1. C9H14EuN3O10S3 (P-1): r²SCAN+rVV10 Bader partial charge averaged over N sites -1.27 e, Bader partial charge averaged over H sites 0.41 e, Bader partial charge averaged over Eu sites 2.22 e, Bader partial charge averaged over C sites 0.88 e, Bader partial charge averaged over O sites -1.26 e, Bader partial charge averaged over S sites 0.20 e
2. Zr4RuCu3 (P4/mmm): DFT-r2SCAN Bader partial charge averaged over Zr sites 1.35 e, Bader partial charge averaged over Ru sites -1.90 e, Bader partial charge averaged over Cu sites -1.17 e
3. CuVS3 (Pnma): DFT-r2SCAN Bader partial charge averaged over Cu sites 0.56 e, Bader partial charge averaged over V sites 1.62 e, Bader partial charge averaged over S sites -0.73 e
4. Ca4IrGa (C2/c, No. 15): DFT-r2SCAN Bader partial charge averaged over Ca sites 1.21 e, Bader partial charge averaged over Ir sites -2.24 e, Bader partial charge averaged over Ga sites -2.61 e
5. Cs2LiRhCl6 (P-3m1, No. 164): r²SCAN+rVV10 Bader partial charge averaged over Cs sites 0.88 e, Bader partial charge averaged over Li sites 0.91 e, Bader partial charge averaged over Rh sites 1.00 e, Bader partial charge averaged over Cl sites -0.61 e
6. CaLuAl3O7 (P2_1, No. 4): DFT-r2SCAN Bader partial charge averaged over Ca sites 1.64 e, Bader partial charge averaged over Lu sites 2.28 e, Bader partial charge averaged over Al sites 2.55 e, Bader partial charge averaged over O sites -1.65 e
7. C28H28Cu2I2N6S2 (P-1, No. 2): r²SCAN+rVV10 Bader partial charge averaged over N sites -1.32 e, Bader partial charge averaged over H sites 0.07 e, Bader partial charge averaged over Cu sites 0.61 e, Bader partial charge averaged over C sites 0.20 e, Bader partial charge averaged over S sites 0.17 e, Bader partial charge averaged over I sites -0.53 e
8. (NH4)2SrFe(CN)6 (P2_1/c, No. 14): r²SCAN+rVV10 Bader partial charge averaged over Sr sites 1.69 e, Bader partial charge averaged over Fe sites 1.04 e, Bader partial charge averaged over C sites 0.85 e, Bader partial charge averaged over N sites -1.48 e, Bader partial charge averaged over H sites 0.50 e
9. YV6Ge6 (P6/mmm): DFT-r2SCAN Bader partial charge averaged over Y sites 1.58 e, Bader partial charge averaged over V sites 0.67 e, Bader partial charge averaged over Ge sites -0.94 e
10. Ti2Ru5GeB2 (P4/mbm, No. 127): DFT-r2SCAN Bader partial charge averaged over Ti sites 1.54 e, Bader partial charge averaged over Ru sites -0.54 e, Bader partial charge averaged over Ge sites 0.17 e, Bader partial charge averaged over B sites -0.27 e
11. MgNi5As2 (Immm, No. 71): DFT-r2SCAN Bader partial charge averaged over Mg sites 1.64 e, Bader partial charge averaged over Ni sites -0.11 e, Bader partial charge averaged over As sites -0.54 e
12. BaPdGe (P2_13, No. 198): DFT-r2SCAN Bader partial charge averaged over Ba sites 1.25 e, Bader partial charge averaged over Pd sites -0.89 e, Bader partial charge averaged over Ge sites -0.36 e
13. Y2Bi (P4/nmm): r²SCAN+rVV10 Bader partial charge averaged over Bi sites -2.05 e
14. ZrTaIr6 (P4/mmm, No. 123): DFT-r2SCAN Bader partial charge averaged over Zr sites 1.86 e, Bader partial charge averaged over Ta sites 1.80 e, Bader partial charge averaged over Ir sites -0.61 e
15. wadeite-type K2HfSi3O9: DFT-r2SCAN Bader partial charge averaged over K sites 0.89 e, Bader partial charge averaged over Hf sites 2.82 e, Bader partial charge averaged over Si sites 3.33 e, Bader partial charge averaged over O sites -1.62 e
16. C16H20CoN14S2 (P-1, No. 2): r²SCAN+rVV10 Bader partial charge averaged over Co sites 1.40 e, Bader partial charge averaged over C sites 0.69 e, Bader partial charge averaged over N sites -1.05 e, Bader partial charge averaged over H sites 0.10 e, Bader partial charge averaged over S sites 0.15 e
17. Ba3PbCl4F4 (P4mm): DFT-r2SCAN Bader partial charge averaged over Ba sites 1.67 e, Bader partial charge averaged over Pb sites 1.53 e, Bader partial charge averaged over Cl sites -0.79 e, Bader partial charge averaged over F sites -0.84 e
18. Cr9Ru4 (R-3m, No. 166): DFT-r2SCAN Bader partial charge averaged over Cr sites 0.32 e, Bader partial charge averaged over Ru sites -0.71 e
19. ScNiGa (Pnma, No. 62): DFT-r2SCAN Bader partial charge averaged over Sc sites 1.56 e, Bader partial charge averaged over Ni sites -1.06 e, Bader partial charge averaged over Ga sites -0.49 e
20. K4Ce3BiSe8 (R-3m, No. 166): r²SCAN+rVV10 Bader partial charge averaged over K sites 0.80 e, Bader partial charge averaged over Ce sites 1.81 e, Bader partial charge averaged over Bi sites 1.20 e, Bader partial charge averaged over Se sites -1.23 e
21. MnCu6Au12 (R-3): DFT-r2SCAN Bader partial charge averaged over Mn sites 1.10 e, Bader partial charge averaged over Cu sites 0.36 e, Bader partial charge averaged over Au sites -0.27 e
22. BaInGa2 (Pnma, No. 62): DFT-r2SCAN Bader partial charge averaged over Ba sites 1.22 e, Bader partial charge averaged over In sites -0.14 e, Bader partial charge averaged over Ga sites -0.54 e
23. V4RuRh3 (Pmc2_1, No. 26): DFT-r2SCAN Bader partial charge averaged over V sites 1.08 e, Bader partial charge averaged over Ru sites -1.01 e, Bader partial charge averaged over Rh sites -1.11 e
24. ZrMo (Imma, No. 74): DFT-r2SCAN Bader partial charge averaged over Zr sites 1.03 e, Bader partial charge averaged over Mo sites -1.03 e